First-principles data

r2SCAN meta-GGA gives triclinic F5 Hg2 (space group P-1) an average atomic basin volume of mercury from Bader analysis of 15.9 Å^3 and an average atomic basin volume of fluorine from Bader analysis of 13.2 Å^3.
r²SCAN+rVV10 gives monoclinic (ClF2)(BF4) (difluorochloronium tetrafluoroborate) (space group P21/c) a shortest B–F bond length of 1.37 angstrom and a shortest Cl–F bond length of 1.59 angstrom.
r²SCAN+rVV10 gives Nd2(XeF2)5(AsF6)6 (space group C2/m) a Xe 5p PDOS per atom integrated over occupied states of 4.6, a VBM-referenced center of mass of the occupied Xe 5p partial DOS of -1.87 eV, a F 2p PDOS per atom integrated over occupied states of 5.5 and a VBM-referenced center of mass of the occupied F 2p partial DOS of -2.76 eV.
r2SCAN meta-GGA predicts that orthorhombic Nb1 Ta1 Ti1 W1 (space group Cmm2) has a shortest Ti–W bond length of 2.72 angstrom, a shortest Ta–W bond length of 2.78 angstrom and a Nb–Nb nearest-neighbor distance of 2.80 angstrom.
r2SCAN meta-GGA predicts that trigonal Mn1 Ru1 V1 (space group P3m1) has a D(E_F) of 0.58 per eV per atom.
r2SCAN meta-GGA predicts that CmZnPO (space group R-3m) has a P 3p PDOS per atom integrated over occupied states of 4.5, a VBM-referenced center of mass of the occupied P 3p partial DOS of -2.85 eV, an O 2p PDOS per atom integrated over occupied states of 4.8 and a VBM-referenced center of mass of the occupied O 2p partial DOS of -4.37 eV.
r2SCAN meta-GGA gives CaO (space group P63/mmc) a ΔH_f of -3.12 eV atom⁻¹. Experiment gives CaO (Fm-3m) a formation enthalpy of -635.5 kJ/mol (298.15 K).
r2SCAN meta-GGA gives monoclinic Bi1 O6 Ru1 Sr2 (space group C2/m) a V/N of 14.3 Å^3/atom.